Simulation summary

Compound	System	Method	Remark	Thermochemical threshold energy at 0 K [eV]
the gas-phase dissociative ionization e⁻ + InH(NMe2)2 → InH(NMe2)⁺ + NMe2 + 2 e⁻	-	CCSD(T)//ωB97X-D3(BJ)	not checked against measurements	9.07
gas-phase ion-pair formation e⁻ + Cr(acac) → Cr⁺ + acac⁻ + e⁻	acac: acetylacetonato	CCSD(T)//ωB97X-D3(BJ)	not checked against measurements	7.67
gas-phase ion-pair formation e⁻ + PH(NEtMe)2 → PH(NEtMe)⁻ + NEtMe⁺ (rearranged) + e⁻	-	ωB97M-V//ωB97X-D3(BJ)	not checked against measurements	7.30
gas-phase dissociative electron attachment e⁻ + CrO2H(OiPr) → CrO2(OiPr)⁻ + H	-	CCSD(T)//ωB97X-D3(BJ)	not checked against measurements; some of this molecule's thresholds have a large triples correction	0.22
the gas-phase dissociative ionization e⁻ + ScCl2(OtBu) → ScCl2⁺ + OtBu + 2 e⁻	-	B2GP-PLYP-D3(BJ)//ωB97X-D3(BJ)	not checked against measurements	12.49
the gas-phase dissociative ionization e⁻ + Ag(Me-amd) → Ag + Me-amd⁺ (rearranged) + 2 e⁻	Me-amd: N,N'-dimethylacetamidinato	CCSD(T)//ωB97X-D3(BJ)	not checked against measurements	10.26
gas-phase dissociative ionization e⁻ + Zr(NCO)(NMe2)3 → Zr(NMe2)3 + NCO⁺ + 2 e⁻	-	ωB97M-V//ωB97X-D3(BJ)	not checked against measurements	17.13
gas-phase dissociative electron attachment e⁻ + Pt(MeCp)HMe2 → Pt(MeCp)Me2 + H⁻	-	r2SCAN-D4//ωB97X-D3(BJ)	not checked against measurements	2.14
gas-phase ion-pair formation e⁻ + La(NH2)(OiPr)2 → La(NH2)(OiPr)⁺ + OiPr⁻ + e⁻	-	B2GP-PLYP-D3(BJ)//ωB97X-D3(BJ)	not checked against measurements	7.77
the gas-phase dissociative ionization e⁻ + Mg(NH2)(OtBu) → Mg(OtBu) + NH2⁺ + 2 e⁻	-	CCSD(T)//ωB97X-D3(BJ)	not checked against measurements	14.71
gas-phase dissociative electron attachment e⁻ + SnCpMe3 → SnCpMe2⁻ + CH3	-	r2SCAN-D4//ωB97X-D3(BJ)	not checked against measurements	0.57
gas-phase dissociative ionization e⁻ + SbCl3(SMe2) → SbCl3 + Me2S⁺ + 2 e⁻	-	CCSD(T)//ωB97X-D3(BJ)	not checked against measurements	9.02
gas-phase dissociative electron attachment e⁻ + TeH(NEt2) → Te(NEt2)⁻ + H	-	ωB97M-V//ωB97X-D3(BJ)	not checked against measurements	0.83
gas-phase dissociative ionization e⁻ + ZrF2(NMe2) → ZrF2 + NMe2⁺ (rearranged) + 2 e⁻	-	PBE0-D3(BJ)//ωB97X-D3(BJ)	not checked against measurements; a ground state's spin is unsure	9.92
gas-phase ion-pair formation e⁻ + LaPhCl2 → LaPhCl⁺ + Cl⁻ + e⁻	-	PBE0-D3(BJ)//ωB97X-D3(BJ)	not checked against measurements	7.01
the gas-phase dissociative ionization e⁻ + MnCp(CO)2(NH3) → MnCp(CO)(NH3) + CO⁺ + 2 e⁻	-	ωB97M-V//ωB97X-D3(BJ)	not checked against measurements; the double hybrid and the other functionals disagree; a ground state's spin is unsure	15.60
gas-phase dissociative ionization e⁻ + MnCp(CO)(PH3) → MnCp(CO) + PH3⁺ + 2 e⁻	-	B2GP-PLYP-D3(BJ)//ωB97X-D3(BJ)	not checked against measurements; a ground state's spin is unsure; spin-contaminated	10.50
the gas-phase dissociative ionization e⁻ + [MgF2]2 → MgF2⁺ + MgF2 + 2 e⁻	-	CCSD(T)//ωB97X-D3(BJ)	not checked against measurements	15.59
gas-phase dissociative ionization e⁻ + GaMe(SMe) → GaMe + SMe⁺ (rearranged) + 2 e⁻	-	r2SCAN-D4//ωB97X-D3(BJ)	not checked against measurements	9.97
gas-phase dissociative ionization e⁻ + P(NEtMe)2(OH) → P(NEtMe)2 + OH⁺ + 2 e⁻	-	r2SCAN-D4//ωB97X-D3(BJ)	not checked against measurements	16.93
dissociative electron capture by gaseous ReO2Cl3 to give ReOCl3⁻ and atomic oxygen	-	CCSD(T)//ωB97X-D3(BJ)	not checked against measurements; a large triples correction	1.97
gas-phase dissociative ionization e⁻ + BCl3(NMe3) → BCl2(NMe3) + Cl⁺ + 2 e⁻	-	CCSD(T)//ωB97X-D3(BJ)	not checked against measurements	17.85
gas-phase dissociative ionization e⁻ + Ti(NEt2)4 → Ti(NEt2)3 + NEt2⁺ (rearranged) + 2 e⁻	-	PBE0-D3(BJ)//ωB97X-D3(BJ)	not checked against measurements	8.33
gas-phase dissociative ionization e⁻ + SbH2(OtBu) → SbH2 + OtBu⁺ (rearranged) + 2 e⁻	-	CCSD(T)//ωB97X-D3(BJ)	not checked against measurements	8.74